| formula | space group | functional | result |
|---|---|---|---|
| Cd2Pb2SeTe3 | Fmm2 | DFT (r2SCAN) | enthalpy of formation -0.4 eV per atom |
| Ca₂MnBiO₆ | C2/m, #12 | DFT (r2SCAN) | atomic volume 12 Å³/atom |